formula; space group; case; theory; formation enthalpy [eV]
monoclinic mercury molybdenum oxide (HgMoO4); #15; neutral vacancy on the Hg sublattice, 24-atom cell, μi = μi(pure element); r²SCAN; 3.94